Simulation summary

Calculations on hexagonal GdScZn4 (#191) with DFT-r2SCAN yield a mean Gd Bader volume of 19.8 Å³, a mean Sc Bader volume of 11.7 Å³ and a mean Zn Bader volume of 20.4 Å³.

Calculations on triclinic C12H17MnN3 (#2) with r2SCAN+rVV10 yield a mean N Bader volume of 12.7 Å³, a mean H Bader volume of 7.0 Å³, a mean Mn Bader volume of 11.9 Å³ and a mean C Bader volume of 9.1 Å³.

With DFT-r2SCAN, we obtain for tetragonal Ca2RhN2 (#139) a mean Ca Bader volume of 12.4 Å³, a mean Rh Bader volume of 22.4 Å³ and a mean N Bader volume of 16.0 Å³.

With DFT-r2SCAN, we obtain for tetragonal Sr2AgZn3Sn4 (#115) a mean Sr Bader volume of 20.7 Å³, a mean Ag Bader volume of 23.7 Å³, a mean Zn Bader volume of 19.8 Å³ and a mean Sn Bader volume of 30.3 Å³.

With DFT-r2SCAN, we obtain for tetragonal SrRh2Cu4 (#139) a mean Sr Bader volume of 15.8 Å³, a mean Rh Bader volume of 17.9 Å³ and a mean Cu Bader volume of 13.7 Å³.

Calculations on monoclinic Cs2CeAs2O6 (#12) with r2SCAN+rVV10 yield a mean Cs Bader volume of 34.0 Å³, a mean Ce Bader volume of 16.3 Å³, a mean As Bader volume of 20.0 Å³ and a mean O Bader volume of 16.3 Å³.

Calculations on orthorhombic Cr5Co6Ru (#65) with DFT-r2SCAN yield a mean Cr Bader volume of 10.3 Å³, a mean Co Bader volume of 12.3 Å³ and a mean Ru Bader volume of 15.3 Å³.

Calculations on defect chalcopyrite HgIn2Te4 with r2SCAN+rVV10 yield a mean Hg Bader volume of 29.4 Å³, a mean In Bader volume of 24.6 Å³ and a mean Te Bader volume of 41.8 Å³.

With DFT-r2SCAN, we obtain for Pd8InAl2 (C2/m) a mean Pd Bader volume of 17.4 Å³, a mean In Bader volume of 15.0 Å³ and a mean Al Bader volume of 6.1 Å³.

Calculations on cubic BaRhGa (#198) with DFT-r2SCAN yield a mean Ba Bader volume of 28.3 Å³, a mean Rh Bader volume of 27.8 Å³ and a mean Ga Bader volume of 22.2 Å³.

With DFT-r2SCAN, we obtain for Y6Ni2Te (Immm) a mean Y Bader volume of 22.6 Å³, a mean Ni Bader volume of 28.4 Å³ and a mean Te Bader volume of 43.3 Å³.

Calculations on monoclinic Sr2ZnBiAs (#11) with r2SCAN+rVV10 yield a mean Sr Bader volume of 21.7 Å³, a mean Zn Bader volume of 22.2 Å³, a mean Bi Bader volume of 53.0 Å³ and a mean As Bader volume of 39.0 Å³.

Calculations on monoclinic Nb2Se3 (#12) with DFT-r2SCAN yield a mean Nb Bader volume of 14.4 Å³ and a mean Se Bader volume of 25.0 Å³.

Calculations on trigonal Mg2PdAl6 (#164) with DFT-r2SCAN yield a mean Mg Bader volume of 7.0 Å³, a mean Pd Bader volume of 35.6 Å³ and a mean Al Bader volume of 18.5 Å³.

Calculations on monoclinic Ti2Ta4In3C3 (#15) with DFT-r2SCAN yield a mean Ti Bader volume of 10.0 Å³, a mean Ta Bader volume of 14.8 Å³, a mean In Bader volume of 22.9 Å³ and a mean C Bader volume of 11.9 Å³.

With r2SCAN+U, we obtain for cubic Tl2ZnVF6 (#225) a mean Tl Bader volume of 24.4 Å³, a mean Zn Bader volume of 8.4 Å³, a mean V Bader volume of 10.1 Å³ and a mean F Bader volume of 12.7 Å³.

Calculations on orthorhombic RbNa2Hg2Br7 (#44) with r2SCAN+rVV10 yield a mean Rb Bader volume of 31.5 Å³, a mean Na Bader volume of 9.4 Å³, a mean Hg Bader volume of 22.4 Å³ and a mean Br Bader volume of 38.8 Å³.

With DFT-r2SCAN, we obtain for tetragonal Mg4NiCu3 (#123) a mean Mg Bader volume of 5.7 Å³, a mean Ni Bader volume of 24.3 Å³ and a mean Cu Bader volume of 23.7 Å³.

With DFT-r2SCAN, we obtain for orthorhombic BaRhP (#64) a mean Ba Bader volume of 27.5 Å³, a mean Rh Bader volume of 23.1 Å³ and a mean P Bader volume of 23.2 Å³.

With DFT-r2SCAN, we obtain for trigonal Pd4Cu3As2 (#164) a mean Pd Bader volume of 15.6 Å³, a mean Cu Bader volume of 11.5 Å³ and a mean As Bader volume of 14.9 Å³.

Calculations on monoclinic Ba6RhPtAg2 (#14) with DFT-r2SCAN yield a mean Ba Bader volume of 35.6 Å³, a mean Rh Bader volume of 40.8 Å³, a mean Pt Bader volume of 42.5 Å³ and a mean Ag Bader volume of 50.4 Å³.

Calculations on tetragonal Ra2PoF2 (#139) with r2SCAN+rVV10 yield a mean Ra Bader volume of 30.2 Å³, a mean Po Bader volume of 55.4 Å³ and a mean F Bader volume of 16.0 Å³.

With DFT-r2SCAN, we obtain for orthorhombic Sr3Pt4Zn4 (#71) a mean Sr Bader volume of 18.7 Å³, a mean Pt Bader volume of 29.3 Å³ and a mean Zn Bader volume of 16.7 Å³.

Calculations on tetragonal Ba4P2O (#107) with r2SCAN+rVV10 yield a mean Ba Bader volume of 28.4 Å³, a mean P Bader volume of 45.1 Å³ and a mean O Bader volume of 15.3 Å³.

Calculations on monoclinic CuNbTe2 (#11) with DFT-r2SCAN yield a mean Cu Bader volume of 14.4 Å³, a mean Nb Bader volume of 16.3 Å³ and a mean Te Bader volume of 30.0 Å³.

Calculations on Ra2ZrSe4 (I4/mmm) with r2SCAN+rVV10 yield a mean Ra Bader volume of 32.9 Å³, a mean Zr Bader volume of 12.9 Å³ and a mean Se Bader volume of 37.1 Å³.

With r2SCAN+rVV10, we obtain for Ag2MoO2F4 (C2/m) a mean Ag Bader volume of 17.9 Å³, a mean Mo Bader volume of 8.3 Å³, a mean O Bader volume of 12.7 Å³ and a mean F Bader volume of 12.3 Å³.

Calculations on rhombohedral RbKHg2Br6 (#146) with r2SCAN+rVV10 yield a mean Rb Bader volume of 29.8 Å³, a mean K Bader volume of 24.1 Å³, a mean Hg Bader volume of 20.9 Å³ and a mean Br Bader volume of 38.1 Å³.

With DFT-r2SCAN, we obtain for hexagonal Ca2LaZn6 (#191) a mean Ca Bader volume of 14.8 Å³, a mean La Bader volume of 24.0 Å³ and a mean Zn Bader volume of 24.3 Å³.

Calculations on tetragonal Y5ZnSi2 (#140) with DFT-r2SCAN yield a mean Y Bader volume of 19.6 Å³, a mean Zn Bader volume of 40.9 Å³ and a mean Si Bader volume of 30.8 Å³.

Calculations on tetragonal sodium barium niobate (NaBa2Nb5O15) (#100) with DFT-r2SCAN yield a mean Na Bader volume of 8.8 Å³, a mean Ba Bader volume of 23.7 Å³, a mean Nb Bader volume of 9.0 Å³ and a mean O Bader volume of 14.3 Å³.

With DFT-r2SCAN, we obtain for tetragonal Rh6IrGa (#123) a mean Rh Bader volume of 14.1 Å³, a mean Ir Bader volume of 15.0 Å³ and a mean Ga Bader volume of 11.1 Å³.